With HSE06, we obtain for the (101̄0) Fe₂Co₂PtNi surface (space group P3̄m1) (14.0 Å thick film) (remark: doubtful: it includes the strain energy of another functional's geometry) a surface energy of 2.17 J m-2.

With HISS, we obtain for a neutral vacancy on the Ta sublattice in TaIrCo₄ (space group F4̄3m) (24 atoms/cell) (remark: doubtful: the run may have ended in a false, metastable or unconverged electronic or spin state) a DOS within ~0.4 eV of EF of 0.302 states/eV per atom, an electron spin polarization in an energy window around EF of 12.16 % and a net spin magnetic moment per cell of 32.79 Bohr magnetons.

Calculations on substitutional Zn on the B site in hexagonal BN (substitution level 1/24) with r2SCAN (remark: doubtful: it includes the strain energy of another functional's geometry) yield a substitutional energy of 6.69 eV.

With PBEsol, we obtain for AlGaS₂Se (space group Cm) an average volume per atom of 22.4 Å3/atom.

Calculations on substitutional Mo on the vanadium site in HfV₆Ge₆ (space group P6/mmm) (substitution level 1/18) with r2SCAN yield a calculated occupied-unoccupied gap of 0.000 eV.

Calculations on a neutral vacancy on the Te sublattice (site 2 of 3) in ZrTaSeTe₃ (space group P3m1) (24 atoms/cell) with rVV10 yield a DOS within ~0.4 eV of EF of 0.633 states/eV per atom.

With rMS-RPBEl, we obtain for ordered PtSe₁.₅S₀.₅ (space group P3̄m1) a DOS within ~0.4 eV of EF of 0.152 states/eV per atom.

Calculations on Si substituting for In (site 2 of 2) in Sc4In3N7 (space group Immm) (1 in 6) with LDA yield a calculated widest DOS gap near the Fermi level EF of 1.265 eV and a calculated occupied-unoccupied gap of 0.000 eV.

Calculations on Fe2Pd4Ni5 (space group C2/m) with r²SCAN+rVV10 yield a magnetization M of 1.02 μB/atom.

With r2SCAN, we obtain for O substituting for N (site 1 of 4) in Sc7AlN8 (space group Pmmm) (1 in 16) a substitutional energy of -2.96 eV.

With r²SCAN+rVV10, we obtain for the (101̄0) Nb₂RuCo₃ surface (space group P6₃/mmc) (12.4 Å thick film) a work function of 4.24 eV.

With PBEsol, we obtain for substitutional Cr on the Mn site in MnFe₃Co₃ (space group Fmm2) (14.3% Cr-doped) (remark: doubtful) a cell length a of 2.768 Å, a b of 3.968 Å, a c-axis length of 27.70 Å, an average distance from the dopant site to its 8 nearest neighbors of 2.413 Å and a volume change per atom of 0.265 %.

With PBEsol, we obtain for the (010) Au₃Ag₂CuIn₂ surface (space group Cm) (6.0 Å thick film) a DOS within ~0.2 eV of EF of 0.341 states/eV per atom.

Calculations on substitutional Fe on the Ga site (site 5 of 5) in ordered Sc₀.₁₂₅Ga₀.₆₂₅Al₀.₂₅N (space group Cm) (substitution level 1/10) with r2SCAN yield a net spin magnetic moment per cell of 5 Bohr magnetons and a largest on-site spin moment of 3.756 Bohr magnetons.

Calculations on YSc₃Sb₄ (space group Cmmm) with WC yield a DOS within ~0.4 eV of EF of 0.196 states/eV per atom.

Calculations on TaNb5S8 (space group Pm) with LDA (remark: doubtful: it includes the strain energy of another functional's geometry) yield a Nb₃S₄–Ta₃S₄ mixing energy (P63/m endmembers as reference) of -2.179 meV/atom.

Calculations on Cl substituting for S (site 1 of 3) in HfSnS3Te (space group P3m1) (1 in 12) with r²SCAN+D3(BJ) yield a cell length a of 3.736 Å, a c-axis length of 12.47 Å, an average distance from the dopant site to its 3 nearest neighbors of 2.706 Å and a volume change per atom of 0.333 %.

Calculations on the (100) WRh₃ surface (space group Pmmn) (6.5 Å thick film) with r2SCAN yield a work function of 5.15 eV.

Calculations on an isolated sheet of TaPdNiTe₃ (space group P2₁/m) (1L) with N12 yield a work function of 4.26 eV.

Calculations on Sc₂NiGa (space group P4/mmm) with PBEsol yield a DOS within ~0.2 eV of EF of 0.598 states/eV per atom, a Fermi-surface average of vF of 3.743 10⁵ m/s, a Hill-averaged shear modulus GH of 45.29 GPa, a Young's modulus E in the Hill approximation of 118.2 GPa, a stiffness matrix element C11 of 149.0 GPa and a stiffness matrix element C12 of 73.69 GPa.

Calculations on Au substituting for Zn in Cd3ZnSe3Te (space group Pm) (1 in 4) with r²SCAN+D3(BJ)+SOC (remark: doubtful: it includes the strain energy of another functional's geometry) yield a substitutional energy of 2.27 eV.

Calculations on the (112̄0) HfTa₃C₂As₂ surface (space group P3m1) (5.0 Å thick film) with r²SCAN+SOC yield a DOS within ~0.2 eV of EF of 0.481 states/eV per atom.

Calculations on substitutional N on the P site in ordered ScP₀.₅As₀.₅ (space group R3̄m) (substitution level 1/13) with HSE06 yield a substitutional energy of 1.12 eV.

Calculations on a neutral In vacancy in NiAgIn4 (space group P4/mmm) (24-atom cell) with vdW-DF3-opt2 yield a DOS within ~0.4 eV of EF of 0.437 states/eV per atom.